Calculated properties

compound; method; formation energy relative to the atom in crystalline Si [eV]; migration barrier [eV]
silicon diffusion via Si³⁺–Si³⁺–O in model B of the Si(001)/SiO₂ interface (entry 3, d(Si–Si) = 2.26 Å, ∠Si–O–Si = 128°); r²SCAN (CP2K, on a learned potential's structure); 4.40; 1.89